the gas-phase dissociation NbCl5(OMe2) → NbCl4(OMe2) + Cl | r2SCAN-D4//ωB97X-D3(BJ) (remark: not checked against measurements) | bond dissociation energy (BDE) at 0 K 3.09 eV
the reaction Ru(Me-amd)(CO)2* → Ru(CO)2* + Me-amd* on Al/Ru-terminated RuAl(110), Me-amd: N,N'-dimethylacetamidinate | harmonic transition-state theory on rev-vdW-DF2 (remark: this method missed its lab check on barriers; only an estimate, as no saddle converged) | log₁₀ of the forward rate constant k$_{f}$ (s⁻¹) at 200 °C 4.6 | log₁₀ of the forward rate constant k$_{f}$ (s⁻¹) at 300 °C 6.0 | log₁₀ of the forward rate constant k$_{f}$ (s⁻¹) at 400 °C 7.1 | log10 k$_{b}$ (s⁻¹ per site, unit coverages) at 300 °C 6.5